Calculated properties

According to PBE0@PBE, hexagonal Ge2Sb2Te5 in P-3m1 (-0.5% uniaxial strain along [1-100]) has a calculated band gap Eg of 0.97 eV. Experiment gives unstrained Ge2Sb2Te5 (hexagonal, P-3m1) an optical gap of 0.5 eV.
According to RPBE, InGa₂P₃ in I4̄m2 has a calculated band gap Eg of 1.39 eV.
At the HSE06@PBE level, magnesium oxide ((111) in-plane biaxial strain of -0.8%) shows a calculated band gap Eg of 6.35 eV. In experiments on unstrained MgO (rock-salt, Fm-3m), the band gap is 7.8 eV (approximate).
According to GW (G₀W₀@PBEsol), Ga2AlSbAs2 in Imm2 has a calculated band gap Eg of 1.18 eV.
At the PBE0@PBE level, Al₃PAs₂ in Imm2 (uniaxially strained by +1% along [010]) shows a calculated band gap Eg of 2.74 eV.
According to vdW-DF-C09, Cu2O in Pn-3m has a calculated band gap Eg of 0.51 eV. Experiment gives it a band gap of 2.1 eV (cuprite).
At the DFT-r2SCAN level, Cd2FeClBr5 in P3m1 shows a calculated band gap Eg of 0.00 eV.
At the DFT-PBE level, CaCdF₄ in P4/mmm shows a calculated band gap Eg of 4.07 eV.
At the DFT-PBEsol level, SnSi2O6 in C222 (at 2 GPa) shows a calculated band gap Eg of 3.34 eV.
At the DFT-PBEsol level, Ti₂CuAl in Cmmm (uniaxially strained by +3.6% along [100]) shows a calculated band gap Eg of 0.00 eV.
At the DFT-PBE level, ordered Sn₀.₂₅Si₁.₂₅Ge₀.₅C in Pmm2 shows a calculated band gap Eg of 0.00 eV.
According to LDA (VWN), Mn₂Co in Fmmm has a calculated band gap Eg of 0.00 eV.
According to DFT-PBEsol, CoFe in Pm3̄m (uniaxially strained by +3% along [111], zero transverse strain) has a calculated band gap Eg of 0.00 eV. As measured, unstrained CoFe (phase not stated) has a band gap of 0 eV (metallic, no gap).
According to LAK, cubic SrTiO3 in Pm-3m has a calculated band gap Eg of 2.38 eV. Experimentally, it has a band gap of 3.2 eV (298 K).
According to SCAN, ordered AlP₀.₅Sb₀.₅ in R3m has a calculated band gap Eg of 0.72 eV.
According to DFT-r2SCAN, ScInN2 in R-3m has a calculated band gap Eg of 2.34 eV.